double perovskite Br$_{6}$Cs$_{2}$CuIn / MACE-MPA-0 (machine-learned potential) / volume: 32.9 Å³/atom
MgCdZnO3 (P3m1) / PBEsol / elastic constant C33: 221.1 GPa / elastic constant C44: 20.65 GPa / Poisson's ratio (Hill average): 0.388 / longitudinal speed of sound in a polycrystal: 5.491 km/s / transverse speed of sound in a polycrystal: 2.352 km/s / elastic Debye temperature: 334.6 K
T′-phase CuLa$_{2}$O$_{4}$, +1.5% [100] uniaxial strain / PBE+D3 / energy relative to the unstrained cell: 1.392 meV/atom / uniaxial stress, positive in tension: 2.128 GPa
O$_{4}$SnTi (Pnc2, no. 30), uniaxially strained by -2.4% along [010], zero transverse strain / GLLB-SC (remark: doubtful) / hole mass (harmonic mean over directions): 1.837 m_e